## h-BN (P6₃/mmc, no. 194), barium substitutional on boron, with the pure elements as reservoirs
r²SCAN+rVV10 with HSE06 band edges results
remark: not converged with the cell's size; not checked against measurements
ΔHf (EF = E_VBM + Eg/2): 6.44 eV
most stable charge state with the Fermi level at midgap: -1 e

## AlSb (F-43m), interstitial P, with the pure elements as reservoirs
rev-vdW-DF2 with HSE06 band edges results
remark: a lower state may be missing; not checked against measurements
ΔHf (EF = E_VBM + Eg/2): 2.16 eV
most stable charge state with the Fermi level at midgap: -1 e

## B3 AlP, copper interstitial defect, with the pure elements as reservoirs
rev-vdW-DF2 with HSE06 band edges results
remark: a lower state may be missing; not checked against measurements
ΔHf (EF = E_VBM + Eg/2): 1.01 eV
most stable charge state with the Fermi level at midgap: 1 e

## alpha-GeTe (R3m), B on Ge's site, with the pure elements as reservoirs
rev-vdW-DF2 with HSE06 band edges results
remark: not checked against measurements
ΔHf (EF = E_VBM + Eg/2): 2.54 eV
most stable charge state with the Fermi level at midgap: 1 e

## hawleyite (CdS), chlorine substitutional on sulfur, with the pure elements as reservoirs
rev-vdW-DF2 with HSE06 band edges results
remark: not checked against measurements
ΔHf (EF = E_VBM + Eg/2): -0.85 eV
most stable charge state with the Fermi level at midgap: 1 e

## B20 RuSi, phosphorus substitutional on silicon, with the pure elements as reservoirs
r²SCAN with HSE06 band edges results
remark: an unsure finite-size correction; not checked against measurements
ΔHf (EF = E_VBM + Eg/2): 0.44 eV
most stable charge state with the Fermi level at midgap: 1 e

## 2H-MoS₂, hydrogen substitutional on sulfur, with the pure elements as reservoirs
r²SCAN+rVV10 with HSE06 band edges results
remark: not checked against measurements
ΔHf (EF = E_VBM + Eg/2): 2.72 eV
most stable charge state with the Fermi level at midgap: 0.00 e

## tetragonal O₂Zr, rhodium substitutional on zirconium, with the pure elements as reservoirs
r²SCAN with HSE06 band edges results
remark: not checked against measurements
ΔHf (EF = E_VBM + Eg/2): 10.01 eV
most stable charge state with the Fermi level at midgap: -1 e

## orthorhombic N₅Ta₃, magnesium interstitial defect, with the pure elements as reservoirs
rev-vdW-DF2 with HSE06 band edges results
remark: a lower state may be missing; not checked against measurements
ΔHf (EF = E_VBM + Eg/2): -2.36 eV
most stable charge state with the Fermi level at midgap: 2 e

## w-InN, silicon substitutional on indium, with the pure elements as reservoirs
r²SCAN with HSE06 band edges results
remark: an unsure finite-size correction; not checked against measurements
ΔHf (EF = E_VBM + Eg/2): -3.41 eV
most stable charge state with the Fermi level at midgap: 1 e

## rutile SnO2 (P42/mnm), Mg on Sn's site, with the pure elements as reservoirs
r²SCAN with HSE06 band edges results
remark: not checked against measurements
ΔHf (EF = E_VBM + Eg/2): 1.99 eV
most stable charge state with the Fermi level at midgap: -1 e

## wurtzite CdSe (P6₃mc, no. 186), sodium substitutional on cadmium, with the pure elements as reservoirs
r²SCAN+rVV10 with HSE06 band edges results
remark: not checked against measurements
ΔHf (EF = E_VBM + Eg/2): 0.20 eV
most stable charge state with the Fermi level at midgap: -1 e

## polar orthorhombic HfO₂ (Pca2₁, no. 29), silicon interstitial defect, with the pure elements as reservoirs
rev-vdW-DF2 with HSE06 band edges results
remark: a lower state may be missing; an unsure finite-size correction; not checked against measurements
ΔHf (EF = E_VBM + Eg/2): 3.16 eV
most stable charge state with the Fermi level at midgap: 4 e

## 3C-SiC (F-43m), Er on Si's site, with the pure elements as reservoirs
HSE06 results
remark: the guest's 4f shell is frozen; not checked against measurements
ΔHf (EF = E_VBM + Eg/2): 4.30 eV
most stable charge state with the Fermi level at midgap: -1 e
E_form at the VBM (q = +1): 4.21 eV
E_form at the VBM (q = 0): 4.54 eV
E_form at the VBM (q = -1): 5.42 eV

## 2H-S₂W (P6₃/mmc, no. 194), yttrium substitutional on tungsten, with the pure elements as reservoirs
r²SCAN+rVV10 with HSE06 band edges results
remark: not checked against measurements
ΔHf (EF = E_VBM + Eg/2): -0.04 eV
most stable charge state with the Fermi level at midgap: -1 e

## B-O₅Ta₂, platinum interstitial defect, with the pure elements as reservoirs
rev-vdW-DF2 with HSE06 band edges results
remark: a lower state may be missing; an unsure finite-size correction; not checked against measurements
ΔHf (EF = E_VBM + Eg/2): 2.36 eV
most stable charge state with the Fermi level at midgap: 4 e

## diamond-cubic Ge, tin at a substitutional site, with the pure elements as reservoirs
r²SCAN with HSE06 band edges results
remark: an unsure finite-size correction; not checked against measurements
ΔHf (EF = E_VBM + Eg/2): 0.30 eV
most stable charge state with the Fermi level at midgap: 0.00 e

## monoclinic As2Se3 (P21/c), O on Se's site, on the 4e site with 2 As neighbours at a mean 2.41 Å, with the pure elements as reservoirs
HSE06 results
remark: a lower state may be missing; not checked against measurements
ΔHf (EF = E_VBM + Eg/2): -1.42 eV
most stable charge state with the Fermi level at midgap: 0.00 e
E_form at the VBM (q = 0): -1.42 eV

## wurtzite GaN, germanium substitutional on gallium, with the pure elements as reservoirs
r²SCAN with HSE06 band edges results
remark: not checked against measurements
ΔHf (EF = E_VBM + Eg/2): 0.46 eV
most stable charge state with the Fermi level at midgap: 1 e

## YAG (Y3Al5O12) (Ia-3d), As on Al's site, on the 16a site with 6 O neighbours at a mean 1.92 Å, with the pure elements as reservoirs
HSE06 results
remark: not checked against measurements
ΔHf (EF = E_VBM + Eg/2): 6.19 eV
most stable charge state with the Fermi level at midgap: 2 e
E_form at the VBM (q = +2): -0.11 eV
E_form at the VBM (q = 0): 7.12 eV

## HfO₄Si (I4₁/amd, no. 141), bismuth substitutional on hafnium, with the pure elements as reservoirs
r²SCAN with HSE06 band edges results
remark: not checked against measurements
ΔHf (EF = E_VBM + Eg/2): 8.20 eV
most stable charge state with the Fermi level at midgap: -1 e

## rutile GeO₂, chlorine substitutional on oxygen, with the pure elements as reservoirs
HSE06 results
remark: not checked against measurements
ΔHf (EF = E_VBM + Eg/2): 4.13 eV
most stable charge state with the Fermi level at midgap: 1 e
E_form at the VBM (q = +1): 2.23 eV

## rutile (O₂Ti), nitrogen substitutional on oxygen, with the pure elements as reservoirs
rev-vdW-DF2 with HSE06 band edges results
remark: not checked against measurements
ΔHf (EF = E_VBM + Eg/2): 4.39 eV
most stable charge state with the Fermi level at midgap: -1 e

## CuAu-I Ga₀.₅Al₀.₅As, bismuth substitutional on gallium, an ordered alloy, with the pure elements as reservoirs
HSE06 results
remark: not checked against measurements
ΔHf (EF = E_VBM + Eg/2): 2.51 eV
most stable charge state with the Fermi level at midgap: 0.00 e
E_form at the VBM (q = +2): 1.26 eV
E_form at the VBM (q = +1): 1.65 eV
E_form at the VBM (q = 0): 2.51 eV